Calculated properties

compound, space group, functional, result
trigonal PbRe2O8, P-3m1, "HSE06 with spin-orbit coupling where it matters, at 300 K", HSE06 hole DOS mass 3.88 m_e
cubic Ca3BSb, Pm-3m, r2SCAN, heat of formation -0.34 eV atom⁻¹
cubic MnBe3, Pm-3m, PBEsol, net magnetization 0.23 Bohr magnetons per atom
Be5Ga2N2S5, R3m, DD-r2SCANH with spin-orbit coupling, calculated band gap 2.47 eV